{"formula": "Pd adatom on freestanding monolayer 1T-PtSe2", "xc": "HSE06", "remark": "such sites, shapes and spins missed their lab check", "Pd height above the top atomic layer in charge state 0 [Å]": 1.46, "Bader net charge on palladium in charge state 0 [e]": 0.06, "net spin polarization N_↑ − N_↓ in the -1 charge state [μ_B]": 1, "d_min(Pd–Se) in charge state -1 [Å]": 2.55, "Pd height above the top atomic layer in charge state -1 [Å]": 1.57, "Bader net charge on palladium in charge state -1 [e]": -0.02}